At the HSE06-D3(BJ)//r²SCAN+rVV10 level, (dimethylamino)dimethyl(3,3,3-trifluoropropyl)silane adsorbed on methylated amorphous SiO2 with 2.8 × 10¹⁴ Si-CH3/cm² and 1.4 × 10¹⁴ OH/cm² (SiOCH model) (1.45 nm² cell) (remark: not checked against measurements; one patch of a glass that a learned potential made; the slab may have a lower form) shows a molecular adsorption energy (negative if bound) of -0.96 eV. According to DFT (r2SCAN), an O atom (bonded to 1 In, 1 Ga and 1 Zn; 2.42 Å from the defect) at interstitial H (charge +1; as a hydroxyl; nearest metals Ga at 2.4 Å, Zn at 2.5 Å, Zn at 2.7 Å, Zn at 2.8 Å and Ga at 3.0 Å) in a-InGaZnO4 (remark: such values missed their lab check; a learned potential made the glass) has a quadrupole coupling C_Q of ¹⁷O of 5.33 MHz and a field-gradient asymmetry η of 0.18.